Simulation summary

When NaAl2Ge in Cmcm, orthorhombic is calculated with DFT (r2SCAN), the density ρ is 3.15 g/cm³, the energy above the convex hull of competing phases is 88 meV/atom, the atomization energy per atom is 3.14 eV per atom and the D(EF) is 0.22 per eV per atom. We ran hybrid DFT (HSE06) on Ga2Al4O9 in P-3c1 and found that its calculated band gap is 6.60 eV. We ran DFT (r2SCAN) on CaCu2Al2 in I4/mmm, tetragonal and found that its phonon-limited resistivity at 300 K along the most conductive direction (r2SCAN) is 7.61 micro-ohm cm, its resistivity ratio of the least conductive to the most conductive direction at the r2SCAN level is 1.53, its r2SCAN electron-phonon resistivity at 77 K in the Ziman approximation is 1.20 micro-ohm cm, its temperature coefficient of the phonon-limited resistivity at 300 K in r2SCAN is 0.374 % per K, its Drude mean free time of electrons at 300 K from the r2SCAN functional is 12.9 fs and its plasma energy ħω_p (r2SCAN) is 6.64 eV. We ran optB86b-vdW on AgBiSCl2 in Cmcm and found that its density ρ is 5.83 g/cm³ and its energy above the convex hull of competing phases is -28 meV/atom. We ran DFT (r2SCAN) on Sb5Te4 in C2/m, monoclinic and found that its heat of formation is -0.06 eV per atom. When MgNbPt in F-43m, cubic (wavelength: 633, thickness: 10) is calculated with DFT-PBE, the CIE 1976 a,b chroma is 21, the solar absorptivity of a planar surface is 45 %, the T_vis (daylight, 10 nm thick film) is 21 %, the energy width of the hyperbolic regime is 0.00 eV and the polarised reflectance contrast ΔR at 633 nm is 0 points. We ran DFT-PBE on BaAu2GeSe4 in I222, orthorhombic and found that its heat of formation is -0.70 eV per atom. When CuHgSe2 in P-4m2 is calculated with PBEsol with the coupling to phonons, the electronic specific heat coefficient γ is 13.37 mJ/(mol K²). We ran DFT (r2SCAN) on AlBC2 in R-3m and found that its density ρ is 2.91 g/cm³, its energy above the convex hull of competing phases is 878 meV/atom, its atomization energy per atom is 5.53 eV per atom and its D(EF) is 0.26 per eV per atom. We ran DFT (r2SCAN) on germanium disulphide in I-42d, tetragonal (remark: without LO-TO splitting) and found that its ω_max(Γ) is 404 1/cm. When BaPb2F6 in I4/mmm, tetragonal is calculated with hybrid DFT (HSE06), the calculated minimum direct band gap is 6.06 eV. We ran DFT (r2SCAN) on LaPtCd in P-62m, hexagonal and found that its Fermi velocity is 3.75 10⁵ m/s.